HSE06 run on Cs4RhO4 (C2/m), (010) surface, 9.9 Å film finished: largest local spin magnetic moment μ_spin = 1.521 μB
SCAN+rVV10 run on rhombohedral VTiO₃ (R3̄, rhombohedral) finished: largest local spin magnetic moment μ_spin = 2.258 μB
HSEsol run on orthorhombic CrSeI (Pmmn, orthorhombic) finished: largest local spin magnetic moment μ_spin = 3.140 μB
HSE06 run on tetragonal TiSrO₃, vanadium incorporated on the strontium sublattice, site fraction 1/8 (remark: doubtful: differences from other cells or methods may come from unequal k-meshes, smearings or other settings) finished: largest local spin magnetic moment μ_spin = 2.519 μB
r²SCAN run on Cs2Mn3Te4 (Ibam) (remark: not the ground state) finished: largest local spin magnetic moment μ_spin = 4.588 μB
r²SCAN run on trigonal Ca₂SrTe₃ (P3̄m1, trigonal), P_Te (next to 6 Ca), 16.7% P doping (remark: doubtful: differences from other cells or methods may come from unequal k-meshes, smearings or other settings) finished: largest local spin magnetic moment μ_spin = 0.615 μB
PBEsol+SOC run on monoclinic H₄CoO₂Br₂ (C2/m, monoclinic) finished: largest local spin magnetic moment μ_spin = 2.482 μB, magnitude of the largest atomic orbital magnetic moment = 0.198 μB
r²SCAN run on FeF₂, (001)-oriented film, ~10 Å thick (remark: not the ground state) finished: largest local spin magnetic moment μ_spin = 3.711 μB
LDA+U run on orthorhombic Cr₂O₃ (Immm, orthorhombic), (010) facet, 7.7-Å-thick slab (remark: not the ground state) finished: largest local spin magnetic moment μ_spin = 2.869 μB
HSE06 run on hexagonal MnFrBr₃ (P6₃/mmc, hexagonal) (remark: not the ground state) finished: largest local spin magnetic moment μ_spin = 4.660 μB
r²SCAN run on cubic FeRbCs₂F₆ (Fm3̄m, cubic), v_F⁰, 30-atom supercell (remark: doubtful: the run may have ended in a false, metastable or unconverged electronic or spin state) finished: largest local spin magnetic moment μ_spin = 4.074 μB
PBEsol run on NaNpCO5 (Pmn21), (100) surface, 9.7 Å film finished: largest local spin magnetic moment μ_spin = 1.665 μB